Calculated properties

La4NS3Cl3 in P63mc, at 300 K
functional: r²SCAN
lattice contribution to the thermal conductivity along a within one grain of size 100 nm: 0.64 W/m-K
intragranular κ_lat along the b axis (grain size 100 nm): 0.64 W/m-K
phonon thermal conductivity in the c direction inside one 100 nm grain: 0.92 W/m-K

Zr2FePdBi2 in I-42d, absolute temperature 300 K
functional: r²SCAN
lattice contribution to the thermal conductivity along a within one grain of size 100 nm: 3.8 W/m-K
intragranular κ_lat along the b axis (grain size 100 nm): 3.8 W/m-K
phonon thermal conductivity in the c direction inside one 100 nm grain: 3.7 W/m-K

Pr4Si3S12 in R3c, at 600 K
functional: r²SCAN
lattice contribution to the thermal conductivity along a within one grain of size 100 nm: 0.37 W/m-K
intragranular κ_lat along the b axis (grain size 100 nm): 0.37 W/m-K
phonon thermal conductivity in the c direction inside one 100 nm grain: 0.51 W/m-K

AgMgAsO4 in I-4, absolute temperature 300 K
functional: r²SCAN
lattice contribution to the thermal conductivity along a within one grain of size 100 nm: 1.5 W/m-K
intragranular κ_lat along the b axis (grain size 100 nm): 1.5 W/m-K
phonon thermal conductivity in the c direction inside one 100 nm grain: 1.3 W/m-K

NiIn2Se4 in P1, absolute temperature 600 K
functional: r2SCAN+rVV10
lattice contribution to the thermal conductivity along a within one grain of size 100 nm: 0.77 W/m-K
intragranular κ_lat along the b axis (grain size 100 nm): 0.81 W/m-K
phonon thermal conductivity in the c direction inside one 100 nm grain: 0.87 W/m-K

BaHfSi3O9 in P-6c2, at 300 K
functional: r²SCAN
lattice contribution to the thermal conductivity along a within one grain of size 100 nm: 1.6 W/m-K
intragranular κ_lat along the b axis (grain size 100 nm): 1.6 W/m-K
phonon thermal conductivity in the c direction inside one 100 nm grain: 2.6 W/m-K

Sr3GeO5 in P4/ncc, at 600 K
functional: r²SCAN
lattice contribution to the thermal conductivity along a within one grain of size 100 nm: 1.4 W/m-K
intragranular κ_lat along the b axis (grain size 100 nm): 1.4 W/m-K
phonon thermal conductivity in the c direction inside one 100 nm grain: 1.3 W/m-K

Mg2TeO5 in C2/c, absolute temperature 300 K
functional: r²SCAN
lattice contribution to the thermal conductivity along a within one grain of size 100 nm: 5.0 W/m-K
intragranular κ_lat along the b axis (grain size 100 nm): 5.8 W/m-K
phonon thermal conductivity in the c direction inside one 100 nm grain: 9.4 W/m-K